Calculated properties

crystal, system, theory, remark, "Cl 2p3/2 core ionization energy (relative to the vacuum level of the surface with no adsorbate, calibrated using one experimental peak) [eV]"
clean (0001) surface of hexagonal La2O3, "Cl atom (bonded to Hf, and to La of the surface; one of 2 alike) of intact adsorbed HfCl4, surface coverage 0.83 nm⁻²", HSE06 ΔSCF on r2SCAN+rVV10 geometries, "its lab check passed, but had no case like this; a little less sure, as it converged slowly", 203.53
bare amorphous Al2O3, "Cl atom (bonded to Al of the surface) of reacted BCl3 (split into BCl2 (on Al and O) and Cl (on Al)), coverage 0.90 per nm²", HSE06 ΔSCF on r2SCAN+rVV10 geometries, "its lab check passed, but had no case like this; one small patch, and a learned potential made the glass; other products may be lower", 204.28